Simulation summary

Task: estimate the HSE06-D3(BJ)//r²SCAN+rVV10 with a CCSD(T) cluster correction result for the etch step (*CH2)Si(CH3)3 + HF(g) + NH3(g) → *CH3 + NH3(g) + SiF(CH3)3(g) (HF breaking the last Si-C back bond, with NH3 as the proton's relay) on α-cristobalite SiO2(101) with 4.9 single silanols per nm² (1.63 nm² cell) (remark: r2SCAN+rVV10 missed its lab check on barriers; a barrierless path may exist; the saddle covers only part of the step).
Answer: energy barrier from the adsorbed reactants to the transition state 2.11 eV, ETS (relative to separated reactants) 0.72 eV and Ea,rev (from adsorbed products) 2.88 eV